Simulation summary

AgLuTeSe (No. 19) was studied in r2SCAN+D4, where its net magnetization equals 0.00 μ_B/atom.

CuNiMg$_2$ (No. 225) was studied in GGA-PBE, where its net magnetization equals 0.00 μ_B/atom.